Simulation summary

## CaVO3 (Pnma)
r²SCAN+U, with HSE06's ε∞ results
maximum phonon frequency ω_max at Γ (with NAC): 973 cm^-1
maximum principal refractive index n_max: 1.87

## YTiRuO6 (Pmn21)
r²SCAN, with PBEsol+U's ε∞ results
maximum phonon frequency ω_max at Γ (with NAC): 853 cm^-1
birefringence Δn at zero frequency: 4.15

## trititanium pentoxide (Ti3O5) (Cc)
r²SCAN+U, with HSE06's ε∞ results
maximum phonon frequency ω_max at Γ (with NAC): 810 cm^-1
maximum principal refractive index n_max: 2.61

## trirutile Ta2VO6
r²SCAN+U, with HSE06's ε∞ results
maximum phonon frequency ω_max at Γ (with NAC): 850 cm^-1
maximum principal refractive index n_max: 2.51

## chromium tantalate (CrTaO4) (P2/c)
r²SCAN+U, with HSE06's ε∞ results
maximum phonon frequency ω_max at Γ (with NAC): 839 cm^-1
birefringence Δn at zero frequency: 1.18

## Fe4B6O13 (Cm)
r²SCAN+U, with HSE06's ε∞ results
maximum phonon frequency ω_max at Γ (with NAC): 1485 cm^-1
negative-permittivity bandwidth in the 770–1250 cm⁻¹ range: 0 cm^-1

## CuBe4O5 (P-4m2)
r²SCAN+U, with HSE06's ε∞ results
maximum phonon frequency ω_max at Γ (with NAC): 1079 cm^-1
negative-permittivity bandwidth in the 770–1250 cm⁻¹ range: 208 cm^-1

## Gd2Hf4O11 (Cm)
r²SCAN, with HSE06's ε∞ results
maximum phonon frequency ω_max at Γ (with NAC): 737 cm^-1

## MgVO3 (Pnma)
r²SCAN+U, with HSE06's ε∞ results
maximum phonon frequency ω_max at Γ (with NAC): 867 cm^-1
maximum principal refractive index n_max: 2.49

## Na2CuTiO4 (P-1)
r²SCAN+U, with HSE06's ε∞ results
maximum phonon frequency ω_max at Γ (with NAC): 731 cm^-1
birefringence Δn at zero frequency: 3.31

## pseudobrookite ferric titanate
r²SCAN+U, with HSE06's ε∞ results
maximum phonon frequency ω_max at Γ (with NAC): 847 cm^-1
maximum principal refractive index n_max: 2.29

## MnTiGeO5 (P-1)
r²SCAN+U, with HSE06's ε∞ results
maximum phonon frequency ω_max at Γ (with NAC): 899 cm^-1
birefringence Δn at zero frequency: 9.26

## LiNbO3-type nickel titanate
r²SCAN+U, with HSE06's ε∞ results
maximum phonon frequency ω_max at Γ (with NAC): 800 cm^-1
maximum principal refractive index n_max: 2.33

## iron vanadate-II
r²SCAN+U, with HSE06's ε∞ results
maximum phonon frequency ω_max at Γ (with NAC): 1014 cm^-1
birefringence Δn at zero frequency: 0.51

## β-nickel niobate
r²SCAN+U, with HSE06's ε∞ results
maximum phonon frequency ω_max at Γ (with NAC): 867 cm^-1
maximum principal refractive index n_max: 2.34